Within HSE12s, Pt substituting for Cu in MgHfCu4 [F-43m] (1 in 16) is found to have a mean density of states in a window of roughly ±0.4 eV centred on E$_F$ of 0.357 states/eV per atom.

AuSnSb [#146] was studied in hybrid DFT (HSE06), where its mean density of states in a window of roughly ±0.4 eV centred on E$_F$ equals 0.358 states/eV per atom.

Within DFT (PBEsol), Sr6Hg4Sn3Ge [C2] is found to have a mean density of states in a window of roughly ±0.4 eV centred on E$_F$ of 0.559 states/eV per atom and a mixing energy relative to Sr$_3$Hg$_2$Sn$_2$ and Sr$_3$Hg$_2$Ge$_2$ in the Immm structure of 5.858 meV/atom.

Ir$_\text{i}$ (q = 0) in Ca$_3$Ir$_2$Si$_4$ [#12] (supercell size: 27 atoms) was studied in DFT (PBEsol), where its mean density of states in a window of roughly ±0.4 eV centred on E$_F$ equals 0.374 states/eV per atom.

Cu$_\text{Ni}$ (site 2 of 3) in Co$_2$Pt$_2$Ni$_3$ [#160] (16.7% Cu doping) was studied in DFT (r2SCAN), where its mean density of states in a window of roughly ±0.4 eV centred on E$_F$ equals 0.961 states/eV per atom, its spin polarisation of the electronic states near the Fermi level equals -68.41 % and its largest atomic spin magnetic moment equals 2.020 μB.

Bi$_\text{V}$ in CV$_2$ [#164] (site fraction 1/18) was studied in MS-B86bl, where its mean density of states in a window of roughly ±0.4 eV centred on E$_F$ equals 0.522 states/eV per atom.

Within HSEsol, Sn$_\text{Ag}$ (q = 0) (site 6 of 7) in AuAg$_{12}$Sn$_3$ [#38] (supercell size: 32 atoms) is found to have a mean density of states in a window of roughly ±0.4 eV centred on E$_F$ of 0.241 states/eV per atom.

Pt$_\text{Cu}$ (next to 2 Cu and 4 Zn) in Ba$_2$Cu$_4$Zn$_5$ [#12] (12.5% Pt doping) was studied in DFT (PBEsol), where its mean density of states in a window of roughly ±0.4 eV centred on E$_F$ equals 0.451 states/eV per atom.

Se$_\text{Te}$ in Ca$_3$NTe [#166] (site fraction 1/7) was studied in vdW-DF-C09, where its mean density of states in a window of roughly ±0.4 eV centred on E$_F$ equals 0.426 states/eV per atom.

Pb$_\text{Ge}$ (site 1 of 3) in RhGe$_4$ [#152] (site fraction 1/24) was studied in hybrid DFT (HSE06), where its mean density of states in a window of roughly ±0.4 eV centred on E$_F$ equals 0.211 states/eV per atom.

Within hybrid DFT (HSE06), AuSnAs [#156] is found to have a mean density of states in a window of roughly ±0.4 eV centred on E$_F$ of 0.405 states/eV per atom.

W$_3$Pt [#223] was studied in hybrid DFT (HSE06), where its mean density of states in a window of roughly ±0.4 eV centred on E$_F$ equals 0.728 states/eV per atom.

VAl$_{12}$ [#204] was studied in hybrid DFT (HSE06), where its mean density of states in a window of roughly ±0.4 eV centred on E$_F$ equals 0.415 states/eV per atom.

Within r2SCAN+D3(BJ)-ATM, Se$_\text{S}$ (q = 0) (site 7 of 7) in TaSn$_3$S$_7$Se [#156] (supercell size: 36 atoms) is found to have a mean density of states in a window of roughly ±0.4 eV centred on E$_F$ of 0.188 states/eV per atom.

Within HISS, Ba2AgGa3 [Fmmm] is found to have a mean density of states in a window of roughly ±0.4 eV centred on E$_F$ of 0.519 states/eV per atom.

Within rev-vdW-DF2, Si$_\text{Al}$ in LaGaAl [#194] (site fraction 1/8) is found to have a mean density of states in a window of roughly ±0.4 eV centred on E$_F$ of 0.558 states/eV per atom.

Co$_\text{Si}$ (site 7 of 8) in Si$_8$Ge$_5$Sn$_3$ [#8] (site fraction 1/16) was studied in DFT (r2SCAN), where its mean density of states in a window of roughly ±0.4 eV centred on E$_F$ equals 0.134 states/eV per atom.

Within DFT (LDA), HfTaNb4B8 [C2/m] is found to have a mean density of states in a window of roughly ±0.4 eV centred on E$_F$ of 0.254 states/eV per atom.

W substituting for Ta in Ta2Pd3 [I4/mmm] (1 in 10) was studied in r2SCAN+SOC, where its mean density of states in a window of roughly ±0.4 eV centred on E$_F$ equals 0.654 states/eV per atom.

P substituting for Se (site 4 of 4) in a sheet of Zr3TaSe8 (12.5% P) was studied in DFT (r2SCAN), where its mean density of states in a window of roughly ±0.4 eV centred on E$_F$ equals 0.148 states/eV per atom.

Sn$_\text{In}$ in ScIr$_2$In [#225] (site fraction 1/8) was studied in DFT (r2SCAN), where its mean density of states in a window of roughly ±0.4 eV centred on E$_F$ equals 0.446 states/eV per atom.

Within HSEsol, MgTi5N6 [C2/m] is found to have a mean density of states in a window of roughly ±0.4 eV centred on E$_F$ of 0.242 states/eV per atom.

Hf substituting for Sn in TiSnSe4 [P-1] (1 in 4) was studied in rVV10 (remark: doubtful: the cells may differ in a second way, such as a distortion that only some of them made, so their differences needn't come from the stated change), where its mean density of states in a window of roughly ±0.4 eV centred on E$_F$ equals 0.377 states/eV per atom.

V$_\text{Cu}$ (q = 0) in ZrCuGa [#216] (supercell size: 48 atoms) was studied in hybrid DFT (HSE06), where its mean density of states in a window of roughly ±0.4 eV centred on E$_F$ equals 0.292 states/eV per atom.

V$_\text{Co}$ (q = 0) in Mo$_6$CoPt [#123] (supercell size: 32 atoms) was studied in hybrid DFT (HSE06), where its mean density of states in a window of roughly ±0.4 eV centred on E$_F$ equals 0.613 states/eV per atom, its spin polarisation of the electronic states near the Fermi level equals -3.74 %, its net spin magnetization integrated over the cell equals 6.162 μB and its largest atomic spin magnetic moment equals 1.988 μB.

Within hybrid DFT (HSE06), La substituting for Y (17-fold site) in Y3Ag3Ga8 [C2/m] (1 in 6) is found to have a mean density of states in a window of roughly ±0.4 eV centred on E$_F$ of 0.228 states/eV per atom.

Within DFT (PBEsol), Ta$_\text{Ti}$ (site 1 of 2) in Ti$_2$MoC$_3$ [#62] (site fraction 1/16) is found to have a mean density of states in a window of roughly ±0.4 eV centred on E$_F$ of 0.351 states/eV per atom.

Ba$_2$InTe$_4$ [#11] was studied in hybrid DFT (HSE06) (remark: doubtful: the k-points may have missed a band edge, or a crossing of bands), where its mean density of states in a window of roughly ±0.4 eV centred on E$_F$ equals 0.015 states/eV per atom.

Within DFT (LDA), Np2Pt2In [P4/mbm] (remark: not the ground state) is found to have a mean density of states in a window of roughly ±0.4 eV centred on E$_F$ of 2.852 states/eV per atom, a spin polarisation of the electronic states near the Fermi level of 75.91 % and a largest atomic spin magnetic moment of 3.417 μB.

Hf$_\text{Zr}$ (8-fold site) in Zr$_5$Ga$_3$ [#193] (site fraction 1/20) was studied in r2SCAN-L, where its mean density of states in a window of roughly ±0.4 eV centred on E$_F$ equals 0.920 states/eV per atom.

Within optB88-vdW, W$_\text{Nb}$ (12-fold site) in Nb$_5$Se$_4$ [#87] (site fraction 1/15) (remark: doubtful: the average over energy may be far from the value at the Fermi level itself, and can even change the other way) is found to have a mean density of states in a window of roughly ±0.4 eV centred on E$_F$ of 0.584 states/eV per atom.

Within HSEsol, La$_3$YRu$_4$Pb$_4$Si$_4$ [#8] is found to have a mean density of states in a window of roughly ±0.4 eV centred on E$_F$ of 0.290 states/eV per atom and a mixing energy relative to LaRuPbSi and YRuPbSi in the P21/m structure of 5.269 meV/atom.